Compound	Space group	System	Method	Surface energy of the lowest termination of (102) [J/m²]
Ga$_{2}$Be$_{3}$Si$_{6}$O$_{18}$	P6/mcc	face: (1 0 2)	r2SCAN meta-GGA	1.14